First-principles data

According to r2SCAN, GeSiON2 in P21 has a computed minimum direct band gap of 4.48 eV.

According to HSE06, tetragonal EuOBr (europium oxybromide) in No. 129 has a computed minimum direct band gap of 2.32 eV.

According to r2SCAN, PbPuO4 in Pbcm has a computed minimum direct band gap of 0.83 eV and a bandgap calculated with spin–orbit coupling (SOC) of 0.58 eV.

According to HSE06, monoclinic TlNiVBr₆ in No. 5 has a computed minimum direct band gap of 2.21 eV and a bandgap calculated with spin–orbit coupling (SOC) of 2.11 eV.